Simulation summary

In the lab, GdCl3 (P63/m) shows a density of 4.52 g/cm³. Within DFT (r2SCAN), GdCl3 (P63/m) is found to have a density of 4.46 g/cm³, an energy above competing phases of -806 meV/atom and a cohesive energy of 4.58 eV/atom.

Measurements on Pd3Ag2S (P4132) find a density of 9.9 g/cm³ (coldwellite, calculated from X-ray cell). Within DFT (r2SCAN), Pd3Ag2S (P4132) is found to have a density of 9.75 g/cm³, an energy above competing phases of -20 meV/atom, a cohesive energy of 3.73 eV/atom and a states at Fermi level of 0.39 per eV per atom.